First-principles data

Q: What does HISS give for N on Si's site next to interstitial O in diamond cubic Si in Fd-3m (net spin 0 μB at charge +1 and 1 μB at charge 0)?
A: The mass-weighted atomic displacement between the relaxed +1 and 0 charge states is 5.07 amu^½ Å and the maximum displacement of any atom between the q = +1 and q = 0 geometries is 0.62 Å.

Task: estimate the HISS result for a pair made of interstitial hydrogen and carbon substituting for oxygen in HZO in Pc, No. 7 (O site, 2 Hf + 2 Zr neighbours at a mean 2.19 Å, net moment 1 μB at charge 0 and 0 μB at charge -1, metastable form at charge 0) (remark: one charge is never the lowest (negative U)).
Answer: mass-weighted atomic displacement between the relaxed 0 and -1 charge states 2.72 amu^½ Å and maximum displacement of any atom between the q = 0 and q = -1 geometries 0.23 Å

Q: What does HISS give for copper substituting for aluminum in α-alumina in R3̄c, No. 167 (spin magnetic moments of 1 and 2 μB in charge states +1 and 0, respectively)?
A: The mass-weighted atomic displacement between the relaxed +1 and 0 charge states is 1.13 amu^½ Å and the maximum displacement of any atom between the q = +1 and q = 0 geometries is 0.09 Å.

Task: estimate the DD-r2SCAN result for C on O's site next to interstitial Cu in alpha-quartz SiO2 in P3221 (net spin 2 μB at charge +1 and 1 μB at charge 0) (remark: the spin is unsure).
Answer: mass-weighted atomic displacement between the relaxed +1 and 0 charge states 9.48 amu^½ Å and maximum displacement of any atom between the q = +1 and q = 0 geometries 1.11 Å

Q: What does DD-r2SCAN give for Mg on Zn's site next to N on O's site in InGaZnO4 in P2/m (with its cations ordered, on the O site with 2 Ga + 2 Zn neighbours at a mean 2.03 Å, net spin 1 μB at charge 0 and 0 μB at charge -1) (remark: the pair isn't bound at some charges)?
A: The mass-weighted atomic displacement between the relaxed 0 and -1 charge states is 3.15 amu^½ Å and the maximum displacement of any atom between the q = 0 and q = -1 geometries is 0.22 Å.

Task: estimate the DD-r2SCAN result for a pair made of titanium substituting for silicon and carbon substituting for silicon in β-silicon nitride (net magnetization 1 μB (q = +1), 0 μB (q = 0), metastable geometry for q = 0).
Answer: mass-weighted atomic displacement between the relaxed +1 and 0 charge states 1.27 amu^½ Å and maximum displacement of any atom between the q = +1 and q = 0 geometries 0.14 Å

Task: estimate the HSE result for molybdenum substituting for titanium in tetragonal strontium titanate (spin magnetic moments of 0 and 1 μB in charge states +2 and +1, respectively) (remark: depends on the cell's size; may include a distortion of the host itself).
Answer: mass-weighted atomic displacement between the relaxed +2 and +1 charge states 1.70 amu^½ Å and maximum displacement of any atom between the q = +2 and q = +1 geometries 0.09 Å

Q: What does HSE give for V_O near the Al₂SiO₅/GaN(0001) interface (3.7 Angstrom into the amorphous Al₂SiO₅ layer from interface 2, the N-face (0001̄) GaN/Al₂SiO₅ interface, site bonded to 1 Al, 1 Si) (remark: one site in one model; includes a wider rearrangement of the stack; not converged with the cell's size; a lower structure may be missing; this method missed its lab check; includes rebonding)?
A: The ΔQ between the relaxed geometries of charge states +2 and 0 is 18.2 amu^½ Å.

Q: What does HISS give for ruthenium substituting for titanium in rutile titanium dioxide in P4₂/mnm, No. 136 (spin magnetic moments of 2 and 3 μB in charge states +2 and +1, respectively) (remark: depends on the cell's size)?
A: The mass-weighted atomic displacement between the relaxed +2 and +1 charge states is 2.86 amu^½ Å and the maximum displacement of any atom between the q = +2 and q = +1 geometries is 0.12 Å.

Q: What does HISS give for Fe on Ga's site next to a vacancy of N in wurtzite GaN in P63mc (net spin 5 μB at charge +3 and 4 μB at charge +2, in a metastable form at charge +3)?
A: The mass-weighted atomic displacement between the relaxed +3 and +2 charge states is 1.19 amu^½ Å and the maximum displacement of any atom between the q = +3 and q = +2 geometries is 0.06 Å.

Task: estimate the HSE result for iron substituting for aluminum in rhombohedral lanthanum aluminate (spin magnetic moments of 5 and 4 μB in charge states 0 and -1, respectively).
Answer: mass-weighted atomic displacement between the relaxed 0 and -1 charge states 2.06 amu^½ Å and maximum displacement of any atom between the q = 0 and q = -1 geometries 0.08 Å

Task: estimate the HSE result for tin substituting for lanthanum in hexagonal lanthanum oxide in P3̄m1, No. 164 (net magnetization 0 μB (q = +1), 1 μB (q = 0), metastable geometry for q = 0) (remark: one charge is never the lowest (negative U)).
Answer: mass-weighted atomic displacement between the relaxed +1 and 0 charge states 7.68 amu^½ Å and maximum displacement of any atom between the q = +1 and q = 0 geometries 0.72 Å